Simulation summary

Hf6PtSn (space group P-3, no. 147) ((0001) biaxial strain, ε_∥ = +4.5%, ε_⊥ = 0) was studied in GGA-PBEsol, where its density of states within about 0.4 eV of the Fermi energy equals 0.906 states/eV per atom, its E_strain equals 68.34 meV per atom and its mean in-plane stress (negative in compression) equals 11.04 GPa.
Lu2Br5 (space group P21/m) (+3% uniaxial strain along [010]) was studied in r²SCAN+D3(BJ) (remark: doubtful: the average over energy may be far from the value at the Fermi level itself, and can even change the other way), where its density of states within about 0.4 eV of the Fermi energy equals 0.369 states/eV per atom.
Within r2SCAN meta-GGA, Sb2RuFeO6 (space group Cm, no. 8) ([100] axis strained uniaxially by -3%) is found to have a density of states within about 0.2 eV of the Fermi energy of 0.285 states/eV per atom, a spin polarization ratio near the Fermi energy of -99.82 %, a largest atomic spin magnetic moment of 4.051 μ_B, an E_strain of 4.060 meV per atom and a uniaxial stress σ (positive in tension) of -3.004 GPa.
BeMg3S4 (space group I-42m, no. 121) was studied in HSE06 hybrid DFT, where its formation energy equals -1.41 eV per atom.
Within r2SCAN meta-GGA, LaNiRhSn2 (space group P4/nmm, no. 129) (ε_biax = -3% in the (001) plane) (remark: doubtful) is found to have a density of states within about 0.2 eV of the Fermi energy of 0.462 states/eV per atom.
Within SevenNet-0+D3(BJ) (machine-learned potential), Ga4BAs2Sb3 (space group Imm2, no. 44) is found to have a V/N of 23.4 Å³/atom.
Hf2Co2Ag (space group P4/mbm, no. 127) was studied in HSE06 hybrid DFT, where its formation energy equals -0.03 eV per atom.
Ir2GeB2 (space group I4/mmm, no. 139) was studied in HSE06 hybrid DFT (remark: doubtful: it includes the strain energy of another functional's geometry), where its formation energy equals -0.19 eV per atom.
YFe2 (space group Fd-3m, no. 227) was studied in r2SCAN meta-GGA (remark: doubtful; without LO-TO splitting), where its highest optical phonon frequency at Γ equals 196 cm^-1.
Within HSE06 hybrid DFT, Pb3FeNb2O9 (space group P-3m1, no. 164) (constrained to the Ba3FeNb2O9 lattice) is found to have a magnetic moment of 0.27 μ_B/atom.
Ca2CrO4 (space group I4/mmm) was studied in GGA-PBEsol, where its formation energy equals -2.68 eV per atom.
Zr2Nb2Ge3 (space group C2/m) (+2.25% biaxial strain in the (001) plane) was studied in HSE06 hybrid DFT, where its density of states within about 0.2 eV of the Fermi energy equals 0.333 states/eV per atom, its E_strain equals 13.91 meV per atom and its mean in-plane stress (negative in compression) equals 5.204 GPa.